| compound | theory | result |
|---|---|---|
| H–Si–Si(O)–OCH3 dimers at −0.5% strain | PBE | strain and crowding energy 0.88 eV per dimer; ionisation energy 4.29 eV |
| H2N–Si–O–Si(O)(O)–Br dimer under +1% strain | PBE | strain and crowding energy 0.56 eV per dimer; ionisation energy 4.70 eV |
| H–Si(NH)–O–Si–CN dimer under +0.5% strain | PBE | strain and crowding energy 1.04 eV per dimer; ionisation energy 6.42 eV |
| Si(NH)–O–Si dimer capped with H3CO on the left and H on the right (+1.5% strain) | PBE | strain and crowding energy 0.69 eV per dimer; ionisation energy 3.76 eV |
| H2N–Si–O–Si–NH2 dimers at +2% strain | PBE | strain and crowding energy -0.20 eV per dimer; ionisation energy 3.61 eV |
| F–Si(O)(O)–S–Si–OH dimers at +1.5% strain | PBE | strain and crowding energy 0.51 eV per dimer; ionisation energy 5.16 eV |
| +0.5% strained surface of H3C–Si–CH2–Si–OCH3 dimers | PBE | strain and crowding energy 0.93 eV per dimer; ionisation energy 3.46 eV |
| +0.5%-strained surface with H–Si(NH)–O–Si–H dimers | PBE | strain and crowding energy 0.99 eV per dimer; ionisation energy 4.60 eV |
| H–Si–S–Si–Br dimer structure under +2% strain | PBE | strain and crowding energy 0.26 eV per dimer; ionisation energy 5.41 eV |
| +1.5% strained surface of H2P–Si–NH–Si–OCH3 dimers | PBE | strain and crowding energy 0.40 eV per dimer; ionisation energy 4.11 eV |
| H2N–Si–NH–Si(NH)–F surface dimer under +0.5% strain | PBE | strain and crowding energy 0.74 eV per dimer; ionisation energy 4.24 eV |
| H2P-Si(O)-Si-OH dimer structure at ε = +0.5% | PBE | strain and crowding energy 1.01 eV per dimer; ionisation energy 4.60 eV |
| +1.5% strained surface of H2N–Si–NH–Si–OCH3 dimers | PBE | strain and crowding energy -0.03 eV per dimer; ionisation energy 3.50 eV |
| NC–Si–O–Si–H dimer structure strained by +0.5% | PBE | strain and crowding energy 0.30 eV per dimer; ionisation energy 6.82 eV |
| F–Si–(μ-S)–Si(O)(O)–H dimer configuration with −1% applied strain | PBE | strain and crowding energy 0.87 eV per dimer; ionisation energy 5.28 eV |
| H3CO–Si(O)(O)–CH2–Si–SH surface dimer (strain ε = +1%) | PBE | strain and crowding energy 1.08 eV per dimer |
| HO–Si(O)–NH–Si–NH2 surface dimer (strain ε = +1%) | PBE | strain and crowding energy 0.29 eV per dimer; ionisation energy 4.47 eV |
| Si(O)(O)–O–Si dimer capped with HO on the left and Br on the right (+1% strain) | PBE | strain and crowding energy 0.28 eV per dimer |
| +0.5% strained Si surface made up of H-Si-Si-F dimers | PBE | strain and crowding energy 0.13 eV per dimer; ionisation energy 5.48 eV |
| NC–Si(O)–O–Si–OH dimers | PBE | strain and crowding energy 0.67 eV per dimer; ionisation energy 6.69 eV |
| H3CO–Si(O)–Si–OH surface dimer | PBE | strain and crowding energy 0.86 eV per dimer |
| H–Si–NH–Si–OH dimers | PBE | strain and crowding energy -0.03 eV per dimer; ionisation energy 3.97 eV |
| F–Si–O–Si(O)–CH3 dimers at +1% strain | PBE | strain and crowding energy 0.51 eV per dimer |
| Si–Si dimer with H3CO– on the left atom and –Br on the right under +1% applied strain | PBE | strain and crowding energy 0.09 eV per dimer; ionisation energy 4.57 eV |